Computed values

formula & symmetry & theory & total magnetic moment per atom [μB/atom] \\
\hline
Ba6Mo3O14 & P3 & r²SCAN+U & 0.00 \\
CuTcF7 & C2/c & r2SCAN meta-GGA & 0.00 \\